Calculations on V₄P₃S (space group Pmm2) with r²SCAN yield a bulk modulus of 115 GPa. With r²SCAN, we obtain for ReCoSi3 (space group Pbcn) a bulk modulus of 210 GPa. With r²SCAN+U, we obtain for VBO₄ (space group P3₁21) a bulk modulus of 37 GPa. With r²SCAN, we obtain for Te₂Se (space group P2₁/c) a bulk modulus of 13 GPa. With r²SCAN, we obtain for AgGaGeSiAs₄ (space group I4̄) a bulk modulus of 70 GPa. With r²SCAN, we obtain for KNb2O4F2 (space group P3221) a bulk modulus of 145 GPa. With r²SCAN+D4, we obtain for SbOF (space group P2₁2₁2₁) a bulk modulus of 16 GPa. Calculations on GeIrSe (space group P2₁/c) with r²SCAN+rVV10 yield a bulk modulus of 154 GPa. Calculations on Ni10Ge3O16 (space group R-3m) with r²SCAN+U yield a bulk modulus of 196 GPa. With r²SCAN, we obtain for GaP₂ (space group Cmc2₁) a bulk modulus of 35 GPa. Calculations on YCoWO6 (space group Pna21) with r²SCAN+rVV10 yield a bulk modulus of 198 GPa. Calculations on OsSb₂ (space group Pnnm) with r²SCAN+rVV10 yield a bulk modulus of 145 GPa. Calculations on Lu₂PtB₃C₃Bi (space group R3) with r²SCAN yield a bulk modulus of 119 GPa. With r²SCAN+U, we obtain for FeGaBP₃O₁₂ (space group P6₃) a bulk modulus of 79 GPa. Calculations on Ag₃SnGe₄P₆ (space group Fmm2) with r²SCAN yield a bulk modulus of 72 GPa. With r²SCAN, we obtain for KMn₃N (space group P4/mmm) a bulk modulus of 57 GPa.